TlInCl4 in I-42m; r2SCAN+rVV10; maximum eigenvalue of the hole effective-mass tensor 1.06 mₑ; separation ΔE between the top valence band and the next lower band at the hole band edge 0.91 eV; smallest splitting between the lowest and next conduction bands near the conduction band minimum 2.00 eV; minimum energy spacing between the highest and second-highest valence bands near the band edge 0.82 eV
NaSn2O2F5 in C2/m; r2SCAN+rVV10 (remark: or more); maximum eigenvalue of the hole effective-mass tensor 50 mₑ
RbInCl2F2 in P4/mmm; r2SCAN+rVV10; maximum eigenvalue of the hole effective-mass tensor 2.64 mₑ; separation ΔE between the top valence band and the next lower band at the hole band edge 0.51 eV; smallest splitting between the lowest and next conduction bands near the conduction band minimum 2.94 eV; minimum energy spacing between the highest and second-highest valence bands near the band edge 0.25 eV; splitting between the spin-up and spin-down conduction band minima 0.00 eV; magnitude of the exchange splitting of the valence band edge 0.00 eV
TlScF6 in R-3; r2SCAN+rVV10; maximum eigenvalue of the hole effective-mass tensor 12.69 mₑ; separation ΔE between the top valence band and the next lower band at the hole band edge 0.20 eV; smallest splitting between the lowest and next conduction bands near the conduction band minimum 3.03 eV; minimum energy spacing between the highest and second-highest valence bands near the band edge 0.00 eV
α-LiFeO2-type LiInO2; r2SCAN+rVV10; maximum eigenvalue of the hole effective-mass tensor 43.92 mₑ; separation ΔE between the top valence band and the next lower band at the hole band edge 0.14 eV; smallest splitting between the lowest and next conduction bands near the conduction band minimum 3.34 eV; minimum energy spacing between the highest and second-highest valence bands near the band edge 0.00 eV; splitting between the spin-up and spin-down conduction band minima 0.00 eV; magnitude of the exchange splitting of the valence band edge 0.00 eV
Tl2InGaF6 in Fm-3m; r2SCAN+rVV10; maximum eigenvalue of the hole effective-mass tensor 3.82 mₑ; separation ΔE between the top valence band and the next lower band at the hole band edge 2.83 eV; smallest splitting between the lowest and next conduction bands near the conduction band minimum 1.01 eV; minimum energy spacing between the highest and second-highest valence bands near the band edge 2.67 eV
SrCd2Br6 in Pbcn; DFT (r2SCAN) (remark: or more); maximum eigenvalue of the hole effective-mass tensor 50 mₑ
TiO2 in I-42d; r2SCAN+rVV10; maximum eigenvalue of the hole effective-mass tensor 2.46 mₑ; separation ΔE between the top valence band and the next lower band at the hole band edge 0.00 eV; smallest splitting between the lowest and next conduction bands near the conduction band minimum 0.04 eV; minimum energy spacing between the highest and second-highest valence bands near the band edge 0.00 eV [observed: TiO2 (anatase, I41/amd): hole mass 0.8 m_e]
PbCu2GeS4 in P3121; r2SCAN+rVV10; maximum eigenvalue of the hole effective-mass tensor 8.10 mₑ; separation ΔE between the top valence band and the next lower band at the hole band edge 0.10 eV; smallest splitting between the lowest and next conduction bands near the conduction band minimum 0.00 eV; minimum energy spacing between the highest and second-highest valence bands near the band edge 0.00 eV; splitting between the spin-up and spin-down conduction band minima 0.00 eV; magnitude of the exchange splitting of the valence band edge 0.00 eV
GaTeCl in Pnnm; r2SCAN+rVV10; maximum eigenvalue of the hole effective-mass tensor 2.70 mₑ; separation ΔE between the top valence band and the next lower band at the hole band edge 0.17 eV; smallest splitting between the lowest and next conduction bands near the conduction band minimum 0.00 eV; minimum energy spacing between the highest and second-highest valence bands near the band edge 0.00 eV; splitting between the spin-up and spin-down conduction band minima 0.00 eV; magnitude of the exchange splitting of the valence band edge 0.00 eV